Calculated properties

We ran PBEsol on MgZrPd2 in Cmmm (+1.5% equibiaxial strain in (100)) and found that its volume per atom is 17.1 Å^3/atom.
We ran M08-SO on C8H4N2S2 in P21/c (at 1.5 GPa) and found that its calculated band gap is 6.16 eV.
When Cu3NbSe4 in I-42m is calculated with PBEsol, the volume per atom is 21.3 Å^3/atom.
We ran optB86b-vdW on PuRu2Si2 in Fmmm ((001) plane strained biaxially by +3.6%, remaining dimensions unchanged) (remark: not the ground state) and found that its average DOS within approximately ±0.4 eV of the Fermi level is 1.697 states/eV per atom and its largest single-site spin moment (m_max) is 4.954 μB.